First-principles data

We ran PET-MAD-S 1.6 (machine-learned potential) on K3CsH3Br (#47) (remark: doubtful: the cell and its end members may not have kept one structure) and found that its ΔE_mix vs. Pmmm Cs4H3Br and Pmmm K4H3Br is 8.707 meV atom⁻¹.
When CuLa2PS5 (#46) is calculated with GW (G0W0@PBE), the calculated E_gap is 2.55 eV.